DFT results

C3H10I3NO3Pb (C2, No. 5) by r²SCAN + SOC => spin splitting of the valence band 53 meV, CB spin splitting 10 meV, conduction-band spin-splitting constant α 0.29 eV Å
Sr2AcPaSb4 (P2/m, No. 10) by r²SCAN + SOC => spin splitting of the valence band 0.00 meV, valence-band spin-splitting coefficient α 0.00 eV Å, CB spin splitting 0.00 meV, conduction-band spin-splitting constant α 0.00 eV Å
high-temperature LiTa3O8 (Pmma, No. 51) by r²SCAN + SOC => spin splitting of the valence band 0.00 meV, valence-band spin-splitting coefficient α 0.00 eV Å, CB spin splitting 0.00 meV, conduction-band spin-splitting constant α 0.00 eV Å
Sr2SnO4 (P42/ncm) by r²SCAN + SOC => spin splitting of the valence band 0.00 meV, valence-band spin-splitting coefficient α 0.00 eV Å, CB spin splitting 0.00 meV, conduction-band spin-splitting constant α 0.00 eV Å
monocalcium silicate (C2/c, No. 15) by r²SCAN + SOC => spin splitting of the valence band 0.00 meV, valence-band spin-splitting coefficient α 0.00 eV Å, CB spin splitting 0.00 meV, conduction-band spin-splitting constant α 0.00 eV Å
LiSr2C3H (P4/mbm) by r²SCAN + SOC => spin splitting of the valence band 0.00 meV, valence-band spin-splitting coefficient α 0.00 eV Å, CB spin splitting 0.00 meV, conduction-band spin-splitting constant α 0.00 eV Å
C6H16Cl4N2Pb (P2_1/c, No. 14) by r²SCAN + SOC => spin splitting of the valence band 0.00 meV, valence-band spin-splitting coefficient α 0.00 eV Å, CB spin splitting 0.00 meV, conduction-band spin-splitting constant α 0.00 eV Å
FrHCl2 (Immm) by r²SCAN + SOC => spin splitting of the valence band 0.00 meV, valence-band spin-splitting coefficient α 0.00 eV Å, CB spin splitting 0.00 meV, conduction-band spin-splitting constant α 0.00 eV Å
NH4BH4 (Pma2) by r²SCAN + SOC => spin splitting of the valence band 0.00 meV, CB spin splitting 0.00 meV
Sr2(SO3)(SO4) (Cm) by r²SCAN + SOC => spin splitting of the valence band 1 meV, CB spin splitting 0.00 meV
BaZrTe3 (Pnma, No. 62) by r²SCAN + SOC => spin splitting of the valence band 0.00 meV, valence-band spin-splitting coefficient α 0.00 eV Å, CB spin splitting 0.00 meV, conduction-band spin-splitting constant α 0.00 eV Å
BaAgTeF (P4/nmm, No. 129) by r²SCAN + SOC => spin splitting of the valence band 0.00 meV, valence-band spin-splitting coefficient α 0.00 eV Å, CB spin splitting 0.00 meV, conduction-band spin-splitting constant α 0.00 eV Å